Computed values

Cr3KO8 (P-3m1) was studied in r²SCAN+U, where its maximum local magnetic moment equals 2.28 Bohr magnetons, its volume magnetization μ0M equals 0.00 T and its ferromagnetic stabilization energy relative to the lowest competing magnetic order equals -10.8 meV per magnetic atom.

Within r²SCAN+U, V2O4H (Pmc2_1) is found to have a maximum local magnetic moment of 1.44 Bohr magnetons, a volume magnetization μ0M of 0.52 T and a ferromagnetic stabilization energy relative to the lowest competing magnetic order of 7 meV per magnetic atom.